RbV2O5 (P1, #1) by r2SCAN+U (remark: the magnetic order is undecided) → total magnetic moment per atom 0.04 μB/atom
YAgSi (P-62m, #189) by DFT (r2SCAN) → total magnetic moment per atom 0.00 μB/atom
Zr2TiZn (Fm-3m, #225) by DFT-PBE → total magnetic moment per atom 0.00 μB/atom
MnBr2 (manganous bromide) (C2/m, #12) by r2SCAN+U → total magnetic moment per atom 0.56 μB/atom
LiBSe2 (I-42d, #122) by DFT-PBE → total magnetic moment per atom 0.00 μB/atom
MgIr5Be2B2 (Cmmm, #65) by DFT-PBEsol → total magnetic moment per atom 0.00 μB/atom
MnCo (I4_1/amd, #141) by DFT-PBE → total magnetic moment per atom 0.00 μB/atom
BaVS3 (Cmc21) by r2SCAN+rVV10 (remark: the magnetic order is undecided) → total magnetic moment per atom 0.20 μB/atom
Li2HgS2 (P-4m2) by DFT (r2SCAN) → total magnetic moment per atom 0.00 μB/atom
SiAs2O5 (P2_12_12, #18) by DFT-PBE → total magnetic moment per atom 0.00 μB/atom
Li4BaBi2 (R-3m, #166) by HSEsol → total magnetic moment per atom 0.00 μB/atom
GdTaNb3C5 (R3m, #160) by DFT (r2SCAN) → total magnetic moment per atom 0.70 μB/atom